Simulation summary

rev-vdW-DF2//r2SCAN+rVV10 gives HexSH adsorbed on dried amorphous SiO2, with strained, exposed Si and 1.4 free OH per nm² (adsorbed without dissociation, 0.69/nm²) (remark: the same calculation in r2SCAN+rVV10 missed its lab check; one small patch, and a learned potential made the glass; the surface is metastable, as it has a lower form) a binding energy to the surface (negative if bound) of -1.20 eV.
CCSD(T)-corrected RPA+rSE//r2SCAN+rVV10 gives ZrCl4 on the Si(100)-(2×1):Cl surface, one Cl on every dimer atom (adsorbed without dissociation, 0.85/nm²) (remark: not checked against measurements) a binding energy to the surface (negative if bound) of -0.36 eV.
r2SCAN+rVV10 predicts that HCl adsorbed on chlorinated α-Al2O3(0001), with 5.1 terminal Cl and 5.1 bridging OH per nm² (adsorbed without dissociation, 0.73/nm²) (remark: not checked against measurements) has a binding energy to the surface (negative if bound) of -0.19 eV.